First-principles data

DFT (PBE) gives Al2O3 (R3m) (-0.75% uniaxial strain along [11-20]) an E_strained − E_unstrained of 0.435 meV atom⁻¹ and a stress along the uniaxial loading direction (positive for tension) of -1.850 GPa.
PET-OMat-S+D3(BJ) (machine-learned potential) gives an ultrathin sheet of SnGeBi4Se8 (in-plane strain: +0.5%, biaxial) an E_strained − E_unstrained of 0.235 meV atom⁻¹ and an average in-plane stress (tensile positive) of 0.361 N/m.
PET-MAD-S 1.6 (machine-learned potential) predicts that Nb3HfN4 (Pmm2, #25) (-0.75% (010) biaxial strain) has an E_strained − E_unstrained of 2.208 meV atom⁻¹ and a mean in-plane stress σ∥ (positive = tensile) of -4.468 GPa.
PET-OMat-S (machine-learned potential) gives Re3B (Cmcm) (-2.4% uniaxial strain along [100], other dimensions held) an E_strained − E_unstrained of 12.63 meV atom⁻¹ and a stress along the uniaxial loading direction (positive for tension) of -13.83 GPa.